Task: estimate the r2SCAN+rVV10 with dielectric-dependent hybrid r2SCAN band edges result for I-42d AgInSe2(110) on I-42d CuAlTe2(110) (remark: not checked against measurements).
Answer: valence band lineup (AgInSe2 measured from CuAlTe2) -0.60 eV and conduction band lineup (AgInSe2 measured from CuAlTe2) -1.79 eV

Q: What does r2SCAN+rVV10 with dielectric-dependent hybrid r2SCAN band edges give for tetragonal ZnSiAs2(100) covered by zinc-blende BeTe(100), fit 4 (remark: not checked against measurements)?
A: The valence band lineup (BeTe measured from ZnSiAs2) is 0.10 eV and the conduction band lineup (BeTe measured from ZnSiAs2) is 1.06 eV.